With r²SCAN+rVV10, we obtain for C<sub>12</sub>H<sub>8</sub>CuN<sub>6</sub>O<sub>7</sub> (C2/c) a bulk modulus K of 21 GPa.